DFT results

With r²SCAN, we obtain for WCr2Al [Imm2] an electrons per atom (filled shells, W 5d) of 5.0, a band centre from the Fermi level (filled shells, W 5d) of -2.70 eV, an electrons per atom (filled shells, Cr 3d) of 5.1, a band centre from the Fermi level (filled shells, Cr 3d) of -2.23 eV, an electrons per atom (filled shells, Al 3p) of 2.4 and a band centre from the Fermi level (filled shells, Al 3p) of -3.49 eV.

With r²SCAN+U, we obtain for ScCrO3 [P213] an electrons per atom (filled shells, Sc 3d) of 1.2, a band centre from the valence band top (filled shells, Sc 3d) of -3.38 eV, an electrons per atom (filled shells, Cr 3d) of 4.1, a band centre from the valence band top (filled shells, Cr 3d) of -2.06 eV, an electrons per atom (filled shells, O 2p) of 5.0 and a band centre from the valence band top (filled shells, O 2p) of -3.06 eV.

With r²SCAN, we obtain for Sc6Pd5Pt [Immm] an electrons per atom (filled shells, Sc 3d) of 1.7, a band centre from the Fermi level (filled shells, Sc 3d) of -2.59 eV, an electrons per atom (filled shells, Pd 4d) of 9.3, a band centre from the Fermi level (filled shells, Pd 4d) of -3.70 eV, an electrons per atom (filled shells, Pt 5d) of 9.0 and a band centre from the Fermi level (filled shells, Pt 5d) of -3.98 eV.

With r²SCAN+rVV10, we obtain for Ba2As2Te5 [P21] an electrons per atom (filled shells, Ba 5p) of 6.0, a band centre from the valence band top (filled shells, Ba 5p) of -13.22 eV, an electrons per atom (filled shells, As 4s) of 1.8, a band centre from the valence band top (filled shells, As 4s) of -10.87 eV, an electrons per atom (filled shells, As 4p) of 3.1 and a band centre from the valence band top (filled shells, As 4p) of -3.89 eV.

With r²SCAN, we obtain for NaTa(AsO4)2 [C2/m] an electrons per atom (filled shells, O 2p) of 4.9 and a band centre from the valence band top (filled shells, O 2p) of -2.94 eV.

Calculations on La2NiZn3Ge4 [P-4m2] with r²SCAN yield an electrons per atom (filled shells, La 5d) of 2.3, a band centre from the Fermi level (filled shells, La 5d) of -2.88 eV, an electrons per atom (filled shells, La 4f) of 0.2, a band centre from the Fermi level (filled shells, La 4f) of -1.72 eV, an electrons per atom (filled shells, Ni 3d) of 8.9 and a band centre from the Fermi level (filled shells, Ni 3d) of -1.59 eV.

With r²SCAN+U, we obtain for CsCrAs2O7 [P21/c] an electrons per atom (filled shells, As 4p) of 1.2, a band centre from the valence band top (filled shells, As 4p) of -5.56 eV, an electrons per atom (filled shells, O 2p) of 5.0 and a band centre from the valence band top (filled shells, O 2p) of -3.20 eV.

Calculations on Ba8Zn2In3 [P2/m] with r²SCAN yield an electrons per atom (filled shells, Ba 5p) of 6.0, a band centre from the Fermi level (filled shells, Ba 5p) of -14.41 eV, an electrons per atom (filled shells, Zn 3d) of 10, a band centre from the Fermi level (filled shells, Zn 3d) of -7.02 eV, an electrons per atom (filled shells, In 5s) of 1.6 and a band centre from the Fermi level (filled shells, In 5s) of -4.95 eV.

With r²SCAN, we obtain for Li5Pd6Ge [Cmmm] an electrons per atom (filled shells, Pd 4d) of 9.5, a band centre from the Fermi level (filled shells, Pd 4d) of -2.84 eV, an electrons per atom (filled shells, Ge 4s) of 1.4, a band centre from the Fermi level (filled shells, Ge 4s) of -9.33 eV, an electrons per atom (filled shells, Ge 4p) of 2.8 and a band centre from the Fermi level (filled shells, Ge 4p) of -4.18 eV.

With r²SCAN, we obtain for Zr5Ge2As [I4/mcm] an electrons per atom (filled shells, Zr 4d) of 3.1, a band centre from the Fermi level (filled shells, Zr 4d) of -1.63 eV, an electrons per atom (filled shells, Ge 4s) of 1.3, a band centre from the Fermi level (filled shells, Ge 4s) of -8.96 eV, an electrons per atom (filled shells, Ge 4p) of 3.0 and a band centre from the Fermi level (filled shells, Ge 4p) of -2.89 eV.

Calculations on K2Ga2Sb2O7 [P-3m1] with r²SCAN yield an electrons per atom (filled shells, Sb 5s) of 1.4, a band centre from the valence band top (filled shells, Sb 5s) of -5.77 eV, an electrons per atom (filled shells, Sb 5p) of 1.6, a band centre from the valence band top (filled shells, Sb 5p) of -2.73 eV, an electrons per atom (filled shells, O 2p) of 5.0 and a band centre from the valence band top (filled shells, O 2p) of -2.05 eV.

With r²SCAN+U, we obtain for K2CaCu6O2(AsO4)4 [C2] an electrons per atom (filled shells, As 4p) of 1.2, a band centre from the valence band top (filled shells, As 4p) of -5.41 eV, an electrons per atom (filled shells, O 2p) of 5.1 and a band centre from the valence band top (filled shells, O 2p) of -3.24 eV.

With r²SCAN+rVV10, we obtain for Bi2TeS5 [Cmcm] an electrons per atom (filled shells, S 3p) of 4.6 and a band centre from the valence band top (filled shells, S 3p) of -2.11 eV.

Calculations on Y2Al3Si4 [Cmce] with r²SCAN yield an electrons per atom (filled shells, Y 4d) of 2.2, a band centre from the Fermi level (filled shells, Y 4d) of -3.34 eV, an electrons per atom (filled shells, Al 3p) of 2.0, a band centre from the Fermi level (filled shells, Al 3p) of -5.27 eV, an electrons per atom (filled shells, Si 3p) of 2.9 and a band centre from the Fermi level (filled shells, Si 3p) of -3.57 eV.

Calculations on La3CoGe3 [C2/m] with r²SCAN yield an electrons per atom (filled shells, La 5d) of 2.2, a band centre from the Fermi level (filled shells, La 5d) of -1.95 eV, an electrons per atom (filled shells, La 4f) of 0.1, a band centre from the Fermi level (filled shells, La 4f) of -1.47 eV, an electrons per atom (filled shells, Co 3d) of 7.7 and a band centre from the Fermi level (filled shells, Co 3d) of -2.11 eV.

With r²SCAN+rVV10, we obtain for Ba6NSe2I3 [C2/m] an electrons per atom (filled shells, Ba 5p) of 6.0, a band centre from the Fermi level (filled shells, Ba 5p) of -14.74 eV, an electrons per atom (filled shells, N 2p) of 4.7, a band centre from the Fermi level (filled shells, N 2p) of -2.21 eV, an electrons per atom (filled shells, Se 4p) of 5.3 and a band centre from the Fermi level (filled shells, Se 4p) of -3.87 eV.

With r²SCAN+U, we obtain for LaAg2CuF8 [P-1] an electrons per atom (filled shells, Cu 3d) of 9.1, a band centre from the Fermi level (filled shells, Cu 3d) of -3.94 eV, an electrons per atom (filled shells, F 2p) of 5.6 and a band centre from the Fermi level (filled shells, F 2p) of -3.81 eV.

Calculations on Eu3MgTa2O9 [P-3m1] with r²SCAN yield an electrons per atom (filled shells, O 2p) of 5.0 and a band centre from the valence band top (filled shells, O 2p) of -5.63 eV.

Calculations on ZrCu2Ga2 [I4/mmm] with r²SCAN yield an electrons per atom (filled shells, Ga 4p) of 2.7 and a band centre from the Fermi level (filled shells, Ga 4p) of -3.08 eV.

With r²SCAN, we obtain for Y2Mg2Ag [I4/mmm] an electrons per atom (filled shells, Y 4d) of 2.3, a band centre from the Fermi level (filled shells, Y 4d) of -1.56 eV, an electrons per atom (filled shells, Ag 4d) of 9.7 and a band centre from the Fermi level (filled shells, Ag 4d) of -5.34 eV.

Calculations on Ca2PdZn3Al4 [P-4m2] with r²SCAN yield an electrons per atom (filled shells, Pd 4d) of 9.4, a band centre from the Fermi level (filled shells, Pd 4d) of -3.53 eV, an electrons per atom (filled shells, Zn 3d) of 9.9, a band centre from the Fermi level (filled shells, Zn 3d) of -7.63 eV, an electrons per atom (filled shells, Al 3p) of 2.9 and a band centre from the Fermi level (filled shells, Al 3p) of -2.68 eV.

Calculations on Ce2SbON [I-4m2] with r²SCAN yield an electrons per atom (filled shells, Sb 5p) of 3.6, a band centre from the valence band top (filled shells, Sb 5p) of -1.68 eV, an electrons per atom (filled shells, O 2p) of 4.6, a band centre from the valence band top (filled shells, O 2p) of -5.01 eV, an electrons per atom (filled shells, N 2p) of 3.7 and a band centre from the valence band top (filled shells, N 2p) of -3.00 eV.

Calculations on UGa2 [P6/mmm] with r²SCAN yield an electrons per atom (filled shells, U 6d) of 2.6, a band centre from the Fermi level (filled shells, U 6d) of -2.31 eV, an electrons per atom (filled shells, U 5f) of 2.9, a band centre from the Fermi level (filled shells, U 5f) of -0.64 eV, an electrons per atom (filled shells, Ga 4s) of 0.9 and a band centre from the Fermi level (filled shells, Ga 4s) of -7.06 eV.

With r²SCAN, we obtain for BaYSi4N7 [P63mc] an electrons per atom (filled shells, N 2p) of 4.5 and a band centre from the valence band top (filled shells, N 2p) of -3.16 eV.

Calculations on Y3CuSn3 [C2/m] with r²SCAN yield an electrons per atom (filled shells, Y 4d) of 2.1, a band centre from the Fermi level (filled shells, Y 4d) of -2.01 eV, an electrons per atom (filled shells, Cu 3d) of 9.7, a band centre from the Fermi level (filled shells, Cu 3d) of -3.40 eV, an electrons per atom (filled shells, Sn 5s) of 1.4 and a band centre from the Fermi level (filled shells, Sn 5s) of -7.80 eV.

Calculations on TmCuPb [P63mc] with r²SCAN yield an electrons per atom (filled shells, Pb 6p) of 3.3 and a band centre from the Fermi level (filled shells, Pb 6p) of -2.90 eV.

Calculations on ZrPdAuGa [F-43m] with r²SCAN yield an electrons per atom (filled shells, Zr 4d) of 3.0, a band centre from the Fermi level (filled shells, Zr 4d) of -2.92 eV, an electrons per atom (filled shells, Pd 4d) of 9.3, a band centre from the Fermi level (filled shells, Pd 4d) of -3.34 eV, an electrons per atom (filled shells, Au 5d) of 9.5 and a band centre from the Fermi level (filled shells, Au 5d) of -5.51 eV.

With r²SCAN, we obtain for PdAu14Sb [Amm2] an electrons per atom (filled shells, Pd 4d) of 9.5, a band centre from the Fermi level (filled shells, Pd 4d) of -2.48 eV, an electrons per atom (filled shells, Au 5d) of 9.8, a band centre from the Fermi level (filled shells, Au 5d) of -4.33 eV, an electrons per atom (filled shells, Sb 5s) of 1.8 and a band centre from the Fermi level (filled shells, Sb 5s) of -9.63 eV.

Calculations on VO(SeO4) [C2/c] with r²SCAN yield an electrons per atom (filled shells, V 3d) of 2.9, a band centre from the valence band top (filled shells, V 3d) of -3.37 eV, an electrons per atom (filled shells, Se 4p) of 1.4, a band centre from the valence band top (filled shells, Se 4p) of -7.27 eV, an electrons per atom (filled shells, O 2p) of 4.8 and a band centre from the valence band top (filled shells, O 2p) of -3.93 eV.

Calculations on PbZrCl6 [C2/m] with r²SCAN+rVV10 yield an electrons per atom (filled shells, Pb 6s) of 2.0, a band centre from the valence band top (filled shells, Pb 6s) of -5.87 eV, an electrons per atom (filled shells, Pb 6p) of 1.2, an electrons per atom (filled shells, Zr 4d) of 2.4, an electrons per atom (filled shells, Cl 3p) of 5.4 and a band centre from the valence band top (filled shells, Cl 3p) of -1.78 eV.

With r²SCAN, we obtain for KZn(BH4)Cl2 [P21/m] an electrons per atom (filled shells, H 1s) of 1.0, a band centre from the valence band top (filled shells, H 1s) of -2.83 eV, an electrons per atom (filled shells, Cl 3p) of 5.7 and a band centre from the valence band top (filled shells, Cl 3p) of -1.07 eV.

Calculations on Li3Cr2ZrS6 [C2/m] with r²SCAN yield an electrons per atom (filled shells, Cr 3d) of 4.7, a band centre from the Fermi level (filled shells, Cr 3d) of -3.16 eV, an electrons per atom (filled shells, Zr 4d) of 2.6, an electrons per atom (filled shells, S 3p) of 4.9 and a band centre from the Fermi level (filled shells, S 3p) of -4.30 eV.